Task: estimate the DFT (PBEsol) result for Ca3SiO5 (C3S) in #215.
Answer: Poisson's ratio (Hill average) 0.324, longitudinal speed of sound in a polycrystal 7.302 km/s, transverse speed of sound in a polycrystal 3.728 km/s and elastic Debye temperature 523.1 K

Q: What does DFT (PBEsol) give for W2CuRh in #25?
A: The Poisson's ratio (Hill average) is 0.368, the longitudinal speed of sound in a polycrystal is 5.003 km/s, the transverse speed of sound in a polycrystal is 2.288 km/s and the elastic Debye temperature is 318.4 K.